Calculated properties

Cu2Ti3V(PO4)6 (P1) by r2SCAN+U → D(EF) 0.23 per eV per atom
Y3ZnSn2 (Pnma) by DFT (r2SCAN) → D(EF) 0.51 per eV per atom
Fe2Rh3Cu (P-3m1) by DFT (r2SCAN) → D(EF) 0.63 per eV per atom
LaMn4B4 (P2/c) by DFT (r2SCAN) → D(EF) 0.48 per eV per atom